amorphous Ga2O3, Ga atom (bonded to 5 O; 2.48 Å from the defect) at interstitial H (charge -1; as a hydroxyl; nearest metals Ga at 2.5 Å, Ga at 2.6 Å, Ga at 2.9 Å, Ga at 3.2 Å and Ga at 3.2 Å) / LAK on r2SCAN geometries (remark: such values missed their lab check; a learned potential made the glass; it may ionize in a larger cell; metals trap two of the electrons) / quadrupole coupling C_Q of ⁷¹Ga: -23.8 MHz